{"formula": "tetragonal CrFeCuTe4", "sg": "P4_122, tetragonal", "xc": "r2SCAN", "states at the Fermi level per eV per atom of its element (Cu 3d)": 0.17, "states at the Fermi level per eV per atom of its element (Fe 3d)": 0.62, "states at the Fermi level per eV per atom of its element (Cr 3d)": 0.26, "states at the Fermi level per eV per atom of its element (Te 5s)": 0.019, "states at the Fermi level per eV per atom of its element (Te 5p)": 0.43}
{"formula": "tetragonal Sn4Pd15Zr", "sg": "P4/mmm, tetragonal", "xc": "r2SCAN", "states at the Fermi level per eV per atom of its element (Zr 4d)": 0.32, "states at the Fermi level per eV per atom of its element (Pd 4d)": 0.10, "states at the Fermi level per eV per atom of its element (Sn 5s)": 0.039, "states at the Fermi level per eV per atom of its element (Sn 5p)": 0.25}
{"formula": "PtGeTe4", "sg": "C2/m", "xc": "r2SCAN+rVV10", "states at the Fermi level per eV per atom of its element (Pt 5d)": 0.21, "states at the Fermi level per eV per atom of its element (Ge 4s)": 0.17, "states at the Fermi level per eV per atom of its element (Ge 4p)": 0.10, "states at the Fermi level per eV per atom of its element (Te 5s)": 0.020, "states at the Fermi level per eV per atom of its element (Te 5p)": 0.36}
{"formula": "tetragonal InRh5La2B2", "sg": "P4/mbm, tetragonal", "xc": "r2SCAN", "states at the Fermi level per eV per atom of its element (La 5d)": 0.22, "states at the Fermi level per eV per atom of its element (La 4f)": 0.028, "states at the Fermi level per eV per atom of its element (Rh 4d)": 0.40, "states at the Fermi level per eV per atom of its element (In 5s)": 0.038, "states at the Fermi level per eV per atom of its element (In 5p)": 0.32, "states at the Fermi level per eV per atom of its element (B 2p)": 0.19}
{"formula": "tetragonal InRhAu2", "sg": "P4/mmm, tetragonal", "xc": "r2SCAN", "states at the Fermi level per eV per atom of its element (Au 5d)": 0.044, "states at the Fermi level per eV per atom of its element (Rh 4d)": 0.39, "states at the Fermi level per eV per atom of its element (In 5s)": 0.078, "states at the Fermi level per eV per atom of its element (In 5p)": 0.17}
{"formula": "rhombohedral Al3PtSc2", "sg": "R-3m, rhombohedral", "xc": "r2SCAN", "states at the Fermi level per eV per atom of its element (Sc 3d)": 1.19, "states at the Fermi level per eV per atom of its element (Pt 5d)": 0.25, "states at the Fermi level per eV per atom of its element (Al 3p)": 0.25}
{"formula": "rhombohedral Ir3SrGe7", "sg": "R-3c, rhombohedral", "xc": "r2SCAN", "states at the Fermi level per eV per atom of its element (Sr 4d)": 0.22, "states at the Fermi level per eV per atom of its element (Ir 5d)": 0.25, "states at the Fermi level per eV per atom of its element (Ge 4s)": 0.037, "states at the Fermi level per eV per atom of its element (Ge 4p)": 0.24}
{"formula": "tetragonal GaRh4La2Ge3", "sg": "P-4m2, tetragonal", "xc": "r2SCAN", "states at the Fermi level per eV per atom of its element (La 5d)": 0.86, "states at the Fermi level per eV per atom of its element (La 4f)": 0.10, "states at the Fermi level per eV per atom of its element (Rh 4d)": 0.55, "states at the Fermi level per eV per atom of its element (Ga 4s)": 0.050, "states at the Fermi level per eV per atom of its element (Ga 4p)": 0.58, "states at the Fermi level per eV per atom of its element (Ge 4s)": 0.047}